{"formula": "C₄Ta₅Ti₃", "sg": "Cm, no. 8", "xc": "DFT-r2SCAN", "remark": "doubtful: the cell and its end members may not have kept one structure", "Ti₂C–Ta₂C mixing energy (P-3m1 endmembers as reference) [meV per atom]": 2.055}